HfNbO4 in R-3m by r²SCAN (remark: doubtful: it includes the strain energy of another functional's geometry) → enthalpy of formation -3.11 eV per atom